{"formula": "Ruddlesden-Popper Sr2TiO4", "sg": "I4/mmm", "xc": "HSE06 with spin-orbit coupling", "HSE06 topological band gap [eV]": 0.00}